Zn2Ge2P3Bi [C2] by r2SCAN+SOC → effective mass of electrons 0.09 m₀
Al3PAs2 [P63mc, #186] by DFT (r2SCAN) → effective mass of electrons 0.35 m₀
TaNb5N10 [Cm] by DFT-PBEsol → effective mass of electrons 0.37 m₀
PbHg2MgTe4 [I-4] by DFT (r2SCAN) (remark: doubtful) → effective mass of electrons 0.34 m₀
CaNbNO2 [P4mm, #99] by optB86b-vdW (remark: doubtful) → effective mass of electrons 0.62 m₀
CaRhO6Cl [P312, #149] by rMGGAC → effective mass of electrons 2.68 m₀
Be4SO3 [P-43m] by DFT-PBEsol → effective mass of electrons 0.45 m₀
HfSi2GeO8 [Immm] by DFT-PBEsol → effective mass of electrons 0.36 m₀